r²SCAN run on Fe5Co4Ga in P63/mmc finished: formation energy per atom = -0.10 eV atom⁻¹